Compound & Space group & System & Functional & Remark & Result \\
\hline
amorphous oxide of In and Zn in the atomic ratio 1:5 & - & Zn atom (bonded to 4 O; 2.43 Å from the defect) at interstitial H (charge +1; as a hydroxyl; nearest metals Zn at 2.3 Å, Zn at 2.4 Å, In at 2.5 Å, In at 2.7 Å and Zn at 2.9 Å) & DFT-r2SCAN & such values missed their lab check; a learned potential made the glass & quadrupole coupling C_Q of ⁶⁷Zn -17.3 MHz; field-gradient asymmetry η 0.51 \\
the reaction SiCl4* → SiCl3* + Cl* on Si-terminated tetragonal MoSi2(112) precovered with 4.0 N(CH3)2 per nm² & - & 1.24 nm² cell & rev-vdW-DF2 & the barrier may be too low, as DFT didn't follow the whole path & Si-Cl distance in the transition state (breaking bond) 2.73 Å; magnitude of the transition state's imaginary frequency (rigid slab) 82 cm-1; net Bader charge on the adsorbate in the transition state -0.75 e; zero-point correction to the forward barrier -0.05 eV \\
initially bare TiN(100), after 5.6 exchanges per nm² of N for O & - & one impact of a neutral 25 eV Ar atom, normal incidence, impact line 1.02 Å from a top O atom and 1.35 Å from a Ti atom 0.2 Å below the top, slab at 0 K, at peak force on the projectile & PBEsol on r²SCAN geometries & not checked against measurements; one trajectory, not a mean & potential energy (relative to the slab at rest and the projectile far away) 11.28 eV \\
wurtzite GaN & P6₃mc & Sc-Mn pair (Sc_Ga–Mn_Ga), charge 0, spin 2, about Cs symmetry, nucleus: Ga with 4 N at 1.94 to 1.96 Å, 3.12 Å from the atom with the most spin, mean of 2 alike & DFT-HSE06 & the isotropic part lacks core polarization & principal ⁶⁹Ga hyperfine value (smallest in size) 9.06 MHz; principal ⁶⁹Ga hyperfine value (middle in size) 9.31 MHz; principal ⁶⁹Ga hyperfine value (largest in size) 11.4 MHz \\